With DFT-PBEsol, we obtain for L12 PdCu₃ (remark: doubtful) an avg. Fermi velocity v_F of 6.927 10⁵ m/s.
Calculations on orthorhombic MgPb (Pmma) (+3% (001) biaxial strain) with revPBE (remark: doubtful) yield an avg. Fermi velocity v_F of 10.13 10⁵ m/s and an energy difference ΔE with respect to the unstrained lattice of 6.307 meV/atom.
Calculations on cubic elemental antimony (Pm3̄m) with DFT-PBEsol yield an avg. Fermi velocity v_F of 15.86 10⁵ m/s.
Calculations on rhombohedral NaTiNBr (R3m) with DFT-PBEsol yield an avg. Fermi velocity v_F of 1.619 10⁵ m/s and a max. atomic spin moment m_s of 0.563 μ_B.
Calculations on tetragonal nickel monoselenide (P4₂/mmc) (+3% axial strain in the [001] direction) with LDA+SOC yield an avg. Fermi velocity v_F of 1.989 10⁵ m/s.
Calculations on Pt3Ag (Cmmm) (-1.5% uniaxial strain along [001]) with PBE+SOC (remark: doubtful) yield an avg. Fermi velocity v_F of 4.165 10⁵ m/s.
With DFT-PBE, we obtain for hexagonal SiGe (P6₃/mmc) an avg. Fermi velocity v_F of 11.71 10⁵ m/s and a total energy with respect to the P3m1 structure of 306.7 meV/atom.
Calculations on orthorhombic zirconium monogermanide (Cmcm) with DFT-PBE (remark: doubtful) yield an avg. Fermi velocity v_F of 3.935 10⁵ m/s.
Calculations on CrB-type YbSi (Cmcm) with DFT-PBEsol yield an avg. Fermi velocity v_F of 0.737 10⁵ m/s.
Calculations on NbTiSi2 (Cmmm) with DFT (LDA) (remark: doubtful) yield an avg. Fermi velocity v_F of 4.183 10⁵ m/s.
Calculations on L12 YTl₃ with LDA (VWN) yield an avg. Fermi velocity v_F of 6.763 10⁵ m/s.
Calculations on trigonal Ag₂PdSn (P3m1) with WC yield an avg. Fermi velocity v_F of 6.944 10⁵ m/s.
With DFT-PBE, we obtain for NbCu (P63/mmc) an avg. Fermi velocity v_F of 2.851 10⁵ m/s.
Calculations on trigonal Au₃In (P3̄m1) with rVV10 yield an avg. Fermi velocity v_F of 9.638 10⁵ m/s.
Calculations on IrCu2 (P-3m1) (-3% biaxial strain in the (0001) plane) with DFT-PBE (remark: doubtful) yield an avg. Fermi velocity v_F of 5.032 10⁵ m/s.
Measurements on Ag (Fm-3m) find a shear modulus of 30.3 GPa (293 K, isotropic aggregate), a Young's modulus of 82.7 GPa (293 K, isotropic aggregate), a C11 of 124 GPa (fcc, 298 K), a C12 of 93.4 GPa (fcc, 298 K) and a C44 of 45.5 GPa (fcc, single crystal). Calculations on 3C-metallic silver with DFT (LDA) yield an avg. Fermi velocity v_F of 14.34 10⁵ m/s, a Hill shear modulus of 38.48 GPa, an aggregate Young's modulus Y (VRH) of 105.7 GPa, an elastic tensor component C11 of 166.9 GPa, an elastic tensor component C12 of 126.0 GPa and an elastic tensor component C44 of 58.69 GPa.
Calculations on Pt2Mo-type VNi2 (Immm) (-1.5% biaxial strain in the (100) plane, other dimensions held) with DFT-PBEsol yield an avg. Fermi velocity v_F of 3.511 10⁵ m/s, an energy difference ΔE with respect to the unstrained lattice of 9.191 meV/atom and an average in-plane stress (tensile positive) of -9.090 GPa.
With DFT-PBEsol, we obtain for orthorhombic InSbPAs (Pmm2) (+1.5% (010) biaxial strain) (remark: doubtful) an avg. Fermi velocity v_F of 6.271 10⁵ m/s.
Calculations on trigonal EuSnNSb (P3m1) with DFT-r2SCAN yield an avg. Fermi velocity v_F of 3.849 10⁵ m/s and a max. atomic spin moment m_s of 6.544 μ_B.
Calculations on InGaNSb (P3m1) with r2SCAN+rVV10 (remark: doubtful) yield an avg. Fermi velocity v_F of 3.996 10⁵ m/s.
Calculations on 1T-platinum(IV) selenide with DFT (LDA) (remark: doubtful) yield an avg. Fermi velocity v_F of 4.484 10⁵ m/s.
Calculations on tetragonal SnCdS₂ (P4mm) with DFT (LDA) yield an avg. Fermi velocity v_F of 3.972 10⁵ m/s.
Calculations on GdTl3 (Pm-3m) with DFT-PBE yield an avg. Fermi velocity v_F of 4.544 10⁵ m/s, a Hill shear modulus of 16.38 GPa, an aggregate Young's modulus Y (VRH) of 43.69 GPa, an elastic tensor component C11 of 58.88 GPa, an elastic tensor component C12 of 36.31 GPa and an elastic tensor component C44 of 21.02 GPa.
Calculations on NiCoO2 (R-3m) with DFT (LDA) yield an avg. Fermi velocity v_F of 2.250 10⁵ m/s.
With DFT-PBE, we obtain for AgAuSn (I4mm) (remark: doubtful) an avg. Fermi velocity v_F of 10.81 10⁵ m/s.
With DFT-PBE, we obtain for hexagonal hafnium(III) nitride (P6₃/mmc) (5 GPa) (remark: doubtful) an avg. Fermi velocity v_F of 5.111 10⁵ m/s.
With RPBE+D3, we obtain for simple cubic arsenic an avg. Fermi velocity v_F of 16.60 10⁵ m/s.
Calculations on rhombohedral CuGaAsCl (R3m) with PBE+D3(BJ) (remark: doubtful) yield an avg. Fermi velocity v_F of 5.998 10⁵ m/s.
With PW91, we obtain for CaCuOS (Pmmm) an avg. Fermi velocity v_F of 6.266 10⁵ m/s.
With DFT (LDA), we obtain for SbZn3 (Pm-3m) (on the lattice of TiZn3) (remark: doubtful) an avg. Fermi velocity v_F of 13.09 10⁵ m/s.
Calculations on CoSe (P63/mmc) (-3.6% uniaxial strain along [0001]) with DFT (LDA) (remark: doubtful) yield an avg. Fermi velocity v_F of 3.454 10⁵ m/s.
Calculations on CrB-type calcium monosilicide (4 GPa) with DFT-r2SCAN (remark: doubtful) yield an avg. Fermi velocity v_F of 3.682 10⁵ m/s.